DFT results

According to r²SCAN, ordered Zn1.5Cd0.5As2O7 (P1, No. 1) (remark: doubtful: the cell and its end members may not have kept one structure) has an energy of mixing from Zn2As2O7 and Cd2As2O7 in the C2/c structure of 2.939 meV/atom.